Simulation summary

| compound | space group | case | method | remark | result | experimental value |
|---|---|---|---|---|---|---|
| hexagonal LaNi4Cu | No. 187 | Mn at the Cu position, 1 in 6 | r²SCAN | - | lattice constant a 5.012 Å; lattice constant c 3.943 Å; mean distance from the doped site to its 6 nearest neighbours 2.466 Å; change in volume per atom 0.602 % | - |
| triclinic Ba2CN2BrCl | No. 1 | - | HSE | - | lattice constant a 4.616 Å; lattice constant b 5.577 Å; lattice constant c 7.819 Å; density 3.922 g/cm³; mean distance to the nearest neighbour 2.246 Å; mean distance from Cl to its 4 nearest neighbours 3.252 Å | - |
| chalcopyrite ZnGeP2 | No. 122 | - | HSE | - | lattice constant a 5.474 Å; lattice constant c 10.74 Å | a = 5.463, c = 10.74 Å (chalcopyrite, 298 K) |
| cubic MnAu2Zn | No. 225 | - | r²SCAN | - | lattice constant a 6.352 Å; density 13.33 g/cm³; mean distance to the nearest neighbour 2.750 Å; shortest distance between two atoms 2.750 Å | - |
| monoclinic Sr2ZnIn2 | No. 12 | - | r²SCAN | - | lattice constant a 11.88 Å; lattice constant b 4.816 Å; lattice constant c 12.01 Å | - |
| monoclinic Pb5Sn2Se7 | No. 12 | P at the Se position (site 4 of 4), 1 in 14 | r²SCAN | - | lattice constant a 7.450 Å; lattice constant b 30.55 Å; lattice constant c 4.287 Å; mean distance from the doped site to its 6 nearest neighbours 2.911 Å; change in volume per atom -1.247 % | - |
| monoclinic Zr4Ta2C5 | No. 12 | - | r²SCAN | - | lattice constant a 5.711 Å; lattice constant b 9.750 Å; lattice constant c 5.691 Å | - |
| tetragonal CrTi2ZrN4 | No. 123 | Sn at the Zr position, 1 in 4 | GGA-PBEsol | - | lattice constant a 4.289 Å; lattice constant c 4.307 Å; mean distance from the doped site to its 6 nearest neighbours 2.121 Å; change in volume per atom 0.137 % | - |
| monoclinic Pt4Ni2GeSi2 | No. 6 | As at the Si position (site 2 of 2), 1 in 8 | r²SCAN | - | lattice constant a 6.329 Å; lattice constant b 3.574 Å; lattice constant c 6.388 Å; mean distance from the doped site to its 9 nearest neighbours 2.531 Å; change in volume per atom 1.070 % | - |
| CaPdAgZn | R3m | - | r²SCAN | - | lattice constant a 4.430 Å; lattice constant c 14.64 Å | - |
| shandite-type Pd3Tl2S2 | - | - | r²SCAN | - | lattice constant a 5.883 Å; lattice constant c 14.17 Å | - |
| AgCu9 | P4/m | - | r²SCAN | - | lattice constant a 5.777 Å; lattice constant c 3.609 Å; density 9.371 g/cm³; mean distance to the nearest neighbour 2.508 Å; shortest distance between two atoms 2.492 Å | - |
| tetragonal Ca6YSe8 | No. 139 | Hf at the Ca position, 1 in 12 | r²SCAN | - | lattice constant a 8.287 Å; lattice constant c 11.81 Å; mean distance from the doped site to its 6 nearest neighbours 2.729 Å; change in volume per atom -2.025 % | - |
| Ta2Rh3 | Fdd2 | - | r²SCAN | - | lattice constant a 9.436 Å; lattice constant b 13.17 Å; lattice constant c 4.959 Å | - |
| Pt2NiGa | P4/mmm | Cu substituting for Pt, 1 in 16 | r²SCAN | - | lattice constant a 3.879 Å; lattice constant c 3.613 Å; mean distance from the doped site to its 12 nearest neighbours 2.647 Å; change in volume per atom -0.713 % | - |
| Ti3CuAl2 | P2/m | - | r²SCAN | - | lattice constant a 4.853 Å; lattice constant b 5.509 Å; lattice constant c 6.890 Å | - |
| orthorhombic BaPdS2 | No. 63 | - | r²SCAN | - | lattice constant a 6.825 Å; lattice constant b 10.71 Å; lattice constant c 5.654 Å | - |
| GeSi2C2Sn | Pmm2 | B substituting for C (next to 4 Si), 1 in 8 | r²SCAN | - | lattice constant a 3.182 Å; lattice constant b 11.37 Å; lattice constant c 5.001 Å; mean distance from the doped site to its 4 nearest neighbours 1.980 Å; change in volume per atom 1.892 % | - |
| monoclinic Zr6Fe3Al8Ni | No. 5 | close pair | r²SCAN | not the ground state | lattice constant a 15.67 Å; lattice constant b 9.036 Å; lattice constant c 9.929 Å; shortest distance between the two Ni atoms 2.618 Å | - |
| GdIrIn | P31m | Co substituting for Ir (next to 6 Gd and 3 In), 1 in 9 | GGA-PBEsol | - | lattice constant a 7.412 Å; lattice constant c 3.945 Å; mean distance from the doped site to its 9 nearest neighbours 2.909 Å; change in volume per atom -0.573 % | - |
| trigonal Ni5AuCu2In4 | No. 156 | Ag at the Cu position (next to 3 Au, 5 In and 6 Ni), 1 in 6 | r²SCAN | - | lattice constant a 4.289 Å; lattice constant c 11.10 Å; mean distance from the doped site to its 14 nearest neighbours 2.902 Å; change in volume per atom 1.041 % | - |
| triclinic Tl2Se3 | No. 2 | S at the Se position (site 2 of 2), 1 in 18 | GGA-PBEsol | - | lattice constant a 6.265 Å; lattice constant b 6.845 Å; lattice constant c 7.377 Å; mean distance from the doped site to its 2 nearest neighbours 2.316 Å; change in volume per atom -0.045 % | - |
| trigonal Mg4Au2Ag3 | No. 164 | Cd at the Ag position (14-fold site), 1 in 12 | r²SCAN | - | lattice constant a 4.620 Å; lattice constant c 8.695 Å; mean distance from the doped site to its 14 nearest neighbours 3.092 Å; change in volume per atom 0.697 % | - |
| monoclinic In3GaSe2S2 | No. 6 | Br at the Se position (next to 3 In), 12.5% Br | r²SCAN+D3(BJ) | - | lattice constant a 6.747 Å; lattice constant b 3.868 Å; lattice constant c 8.513 Å; mean distance from the doped site to its 3 nearest neighbours 2.806 Å; change in volume per atom 0.583 % | - |